First-principles data

monoclinic LaMnRuP2 (lanthanum manganese ruthenium phosphide) [C2] by vdW-DF3-opt1 (remark: doubtful: it includes the strain energy of another functional's geometry) -> energy relative to the ordered I-4m2 structure -20.77 meV per atom
tetragonal SrMgZnSi2 (strontium magnesium zinc silicide) [I-4] by SCAN+rVV10 (remark: doubtful: it includes the strain energy of another functional's geometry) -> energy relative to the ordered I-4m2 structure 4.877 meV per atom